According to DFT (PBEsol), AlN, layered hexagonal, buckling suppressed by constraint, Y dopant on 8.33% of cation sites (clamped to the wurtzite phase's (0001) plane at +2% biaxial strain, one quasi-random Al44Y4N48 cell) (remark: the same calculation in HSE06 missed its lab check) has a calculated band gap (counting any defect levels) of 2.63 eV. According to r2SCAN meta-GGA, an O atom (bonded to 2 Ga and 1 Zn; 2.58 Å from the defect) at an O vacancy holding two H (charge +2; as one H on metal and a hydroxyl; the missing O was bonded to 2 Ga and 1 Zn; nearest metals Ga at 1.8 Å, Ga at 2.1 Å, Zn at 2.5 Å, Ga at 2.9 Å and Ga at 3.1 Å) in amorphous gallium zinc oxide with an atomic Ga:Zn ratio of 5:1 (remark: not checked against measurements; a learned potential made the glass; without the cell's charged background, about 0.2 eV higher per unit of positive charge; with the core hole its sign may differ) has an initial-state O 1s binding-energy shift (relative to its element's mean in the defect-free film) of 0.20 eV and an initial-state O 1s binding-energy shift (relative to the same atom without the defect) of 0.20 eV. According to rev-vdW-DF2, the reaction SiH3N(CH3)2* → N(CH3)2* + SiH3* on Si-terminated Mo3Si(110) precovered with 16.3 O per nm² (1.35 nm² cell) (remark: this method missed its lab check on clean surfaces' barriers; the barrier may be too high, as the path starts above the reactants' lowest state; the surface itself rearranges; counts from the reactant's rearranged layer; the top may be too high, as its layer is in a higher form than the reactant's; the search may have missed a lower arrangement of the layer; may include a further rebuilding of the surface; any barrier to entering the layer is left out) has an energy of the transition state relative to the gas-phase reactant of 0.20 eV. At the harmonic transition-state theory on r2SCAN+rVV10//rev-vdW-DF2 level, the surface reaction CHC(O)CHCC* + O* ⟶ CCCHC(C)O* + OH* on the Rh(100) slab (remark: the same calculation in rev-vdW-DF2 missed its lab check on barriers) shows a log10 of the forward rate constant in s⁻¹ (200 °C, per site at unit coverages) of 3.4, a log10 of the forward rate constant in s⁻¹ (300 °C, per site at unit coverages) of 5.1, a log10 of the forward rate constant in s⁻¹ (400 °C, per site at unit coverages) of 6.4 and a log10 of the backward rate constant in s⁻¹ (300 °C, per site at unit coverages) of 4.5. According to HSE06 on r2SCAN geometries, an O atom (bonded to 2 In, 1 Ga and 1 Zn; 3.20 Å from the defect) at an O vacancy holding one H (charge -1; as H on metal; the missing O was bonded to 1 Ga and 3 Zn; nearest metals Zn at 1.6 Å, Zn at 1.8 Å, Ga at 1.9 Å, Zn at 2.0 Å and In at 3.4 Å) in amorphous InGaZnO4 (remark: such values missed their lab check; a learned potential made the glass; metals trap two of the electrons, and in HSE06 such forms are almost never as stable as charge +1) has a quadrupole coupling C_Q of ¹⁷O of -3.00 MHz. At the PBEsol at r2SCAN's lattice level, a Si substitutional on Hf next to a Ta substitutional on Hf in ferroelectric orthorhombic HfO2 (charge -1, C1 symmetry, atom: the defect's Si, with 3 O as neighbours) shows a single-atom (Einstein) wavenumber (stiffest axis, with all other atoms held) of 407 cm-1. According to r2SCAN meta-GGA, migration of the In(Ta)–V(Ta) pair in rock-salt TaC (path: the lowest for long-range travel) (remark: a rival form or path lies close; not checked against measurements) has a migration volume (positive if pressure raises the barrier) of 7.8 Å³, a slope of the migration barrier with tensile biaxial strain in the (001) plane (minimum over orientations) of -400 meV/%, a slope of the migration barrier with tensile biaxial strain in the (001) plane (maximum over orientations) of -201 meV/%, a slope of the migration barrier with tensile strain under uniaxial stress along [100] (minimum over orientations) of -170 meV/% and a slope of the migration barrier with tensile strain under uniaxial stress along [100] (maximum over orientations) of -1 meV/%. According to HSE06 hybrid DFT, a Rh substitutional on Ga in wurtzite GaN (charge +1, spin 1/2, about C1 symmetry, nucleus: Ga with 4 N at 1.93 to 1.98 Å, 3.25 Å from the atom with the most spin) (remark: the isotropic part lacks core polarization) has an isotropic ⁶⁹Ga hyperfine coupling a of 31.4 MHz and an axial ⁶⁹Ga hyperfine coupling b (A∥ = a + 2b) of 2.87 MHz. According to r2SCAN+rVV10, a lone N2 molecule on free-standing 2D h-BN with a tetravacancy of one N and its three neighbours, the pore rim of 6 atoms each carrying one H (at the transition state for passing through) has a distance of its centre of mass from the sheet's mid-plane of 0.23 Å, a lateral distance of its centre of mass from the defect's centre of 0.05 Å, an acute angle between the molecule's axis and the sheet's normal of 28 degrees, a Bader charge of the molecule of -0.04 e, a shortest distance from the molecule's N to the sheet's H of 2.04 Å and a N-N bond length in the molecule of 1.099 Å. According to harmonic transition-state theory on r2SCAN+rVV10//rev-vdW-DF2, the reaction Co(EtCp)2* → Co(cyclo[C(CHCH3)CHCHCHCH])(EtCp)* + H* on Si-terminated CoSi2(111) precovered with 5.4 Cl per nm² (1.49 nm² cell) (remark: the same calculation in rev-vdW-DF2 missed its lab check on clean surfaces' barriers; may be too fast, as any rise to the separated fragments isn't counted) has a log10 of the reaction probability per collision from the gas (300 °C, if the layer doesn't block it) of 0.0. According to binary-encounter-Bethe (BEB) theory on G0W0 levels//ωB97X-D3(BJ), gaseous CBr (name: bromomethylidyne radical) (remark: this method missed its lab check) has a peak total electron-impact ionization cross section of 6.02 Å². At the HSE06 hybrid DFT level, an O interstitial near where Al2O3 meets the (0001) face of GaN (3.2 Å into the GaN from interface 1, the Ga face, (0001), of GaN against Al2O3, bonded to 4 Ga at charge +2, bonded to 2 Ga + 1 N at charge 0) (remark: one site in one model; the defect moves or rebonds away from this site) shows a net spin moment (charge state +1) of 1 μB, a length of the O atom's shortest bond, to Ga (charge state +1) of 1.983 Å, an intrinsic atomic orbital (IAO) charge of the O atom (charge state +1) of -0.71 e and a largest Hirshfeld spin of one atom, on N (charge state +1) of 0.55 μB. At the DFT (PBEsol) level, the band of the bend of OH bonded to Al (mixed with the antisymmetric Al-O stretch of OH bonded to three Al; the lower in wavenumber of 2 such; one mode per cell) at the reacting site before the step O-H* + HfCl4 → O-HfCl3* + HCl on amorphous Al2O3 with a surface OH density of 7.2 nm⁻² (1.1 nm² cell) (remark: not checked against measurements; one small patch, and a learned potential made the glass; other bonds also changed, which the equation doesn't show; less sure, as it couples to atoms that were held; rough, from few k-points) shows an infrared intensity (per cell, summed over both in-plane directions) of 68 km/mol. At the r2SCAN+rVV10 with HSE06 band edges level, an Ag substitutional on Hf in 1T-HfS2 (in the growth that favours it most, with chemical potentials relative to the elements of -0.09 eV for Ag and -5.1 eV for Hf) (remark: a lower state may be missing; not checked against measurements) shows a formation energy with Fermi level at valence band top (charge -2) of 3.69 eV and a formation energy with Fermi level at valence band top (charge -3) of 5.07 eV. According to r2SCAN+rVV10, a C atom (in C5HF6O2; bonded to O and 2 C; one of 2 alike) of reacted hexafluoroacetylacetone (enol) (split into C5HF6O2 (on Y) and H (on O)) on Y2O3(111) (bixbyite, clean surface) (coverage 0.52 per nm²) (remark: other products may be lower) has a bond length C-O of 1.25 Å, a shortest bond length C-C of 1.40 Å, a longest bond length C-C of 1.54 Å and a height above the adsorbate-free surface's top heavy atom of 1.7 Å. According to RPBE//r2SCAN+rVV10, the etch step Br2(g) → Br (on a further Si and a further Si) + Br (on a further Si), with the surface's Si-Si parted (the first reaction of Br2 near the Si-Si back bond of (*Si)2SiBr2; once the site has reacted with 1 HBr) on Si(100)-(2×1):H with one H per dimer atom (1.18 nm² cell) (remark: not checked against measurements) has an adsorption energy before reaction (negative if bound) of 0.12 eV and a reaction energy (from the separated reactants to the product) of 0.60 eV. At the r2SCAN-D4/SMD//B3LYP-D4 with no outer waters and a literature proton hydration energy level, the acid dissociation [Cd(H3SiO4)(H2O)5]⁺ ⇌ [Cd(H3SiO4)(OH)(H2O)4] + H⁺ in water (ligand, in any protonation state: silicate) (remark: the same calculation in ωB97M-V/SMD missed its lab check; the method's mean absolute error on like measurements is 4.0 log units) shows a pKa at 25 °C of 10.7. At the HSE06 ΔSCF on r2SCAN geometries level, a Zn atom (neighbours O at 1.91, 1.96, 1.98 and 2.14 Å; nearest metal Ga at 3.17 Å; 2.46 Å from the defect) at interstitial H (charge +1; as a hydroxyl; nearest metals Ga at 2.4 Å, Zn at 2.5 Å, Zn at 2.6 Å, Ga at 2.8 Å and Ga at 3.1 Å) in amorphous gallium zinc oxide with an atomic Ga:Zn ratio of 2:1 (remark: not checked against measurements; a learned potential made the glass; without the cell's charged background, about 0.2 eV higher per unit of positive charge) shows a core-level Zn 2p binding-energy shift (relative to its element's mean in the defect-free film) of 0.64 eV. At the rev-vdW-DF2 level, the band of the Si-O stretch of O bonded to Hf and Si (mixed with the Hf-O stretch of O bonded to Hf and Si; one mode per cell) at the reacting site before the step O-Hf(C5H5)(NMe2)2* → O-HfH(C5H5)(NMe2)* + MeN=CH2 (earlier: HfCp(NMe2)3 binds at O-H and loses NMe2 as HNMe2) on SiO2(101) (α-cristobalite, 4.9 single silanols/nm²) (1.6 nm² cell) (remark: such values missed their lab check in r2SCAN+rVV10) shows a harmonic wavenumber of 1022 cm-1. According to r2SCAN meta-GGA, the F–vacancy complex in Zr [P63/mmc, #194] (F next to 5 Zr, including the vacancy's formation, F taken from HF with release of H2) (remark: not checked against measurements) has a solution energy (without zero-point energy) of 0.32 eV and a solution energy (with zero-point energy) of 0.26 eV. According to RPBE on r2SCAN geometries, Ru on Si's site in NiSi2 [Fm-3m] (rich limits set by the pure elements or spontaneous vacancies, ignoring other compounds) (remark: not checked against measurements) has a solution energy (Ni-rich, Ru from bulk Ru) of -0.31 eV and a solution energy (Si-rich, Ru from bulk Ru) of 0.16 eV. At the PBEsol ΔSCF on r2SCAN+rVV10 geometries level, a C atom (bonded to 2 H, N and C; C-N 1.40 Å, C-C 1.52 Å; one of 3 alike) of intact adsorbed Hf(NEt2)4 on 0.25 ML O(hcp)/Ru(0001)-(2×2) (coverage 0.57 per nm²) (remark: not checked against measurements) shows a core-level C 1s binding-energy shift (relative to C bonded to 2 H, N and C in gaseous Hf(NEt2)4, a mean over 8 such atoms, after adding the adsorbate-free surface's work function) of -0.25 eV. According to r2SCAN molecular dynamics, one impact of a neutral 50 eV Ar atom on β-Si3N4(0001) (clean, reconstructed surface) (incident along the normal, on a line that passes 1.78 Å from N 0.8 Å below the top and 0.46 Å from Si 1.9 Å below the top, slab at 0 K) (remark: one trajectory, not a mean) has a kinetic energy of the atoms that stay (at the run's end, after 298 fs) of 7.23 eV, a gain in potential energy (at the run's end, after 298 fs) of 8.97 eV and an energy carried off by the damping that stands for the surrounding solid (at the run's end, after 298 fs) of 30.91 eV. At the r2SCAN on HSE06 geometries level, an Al substitutional on Ge next to a P substitutional on Ge in α-quartz GeO2 (charge +1, spin 1/2, about C1 symmetry, nucleus: Ge with 4 O at 1.72 to 1.83 Å, 1.83 Å from the atom with the most spin) (remark: HSE06, which gave the structure, may spread the hole too far; the isotropic part lacks core polarization) shows an isotropic ⁷³Ge hyperfine coupling a of 12.6 MHz and an axial ⁷³Ge hyperfine coupling b (A∥ = a + 2b) of 0.35 MHz.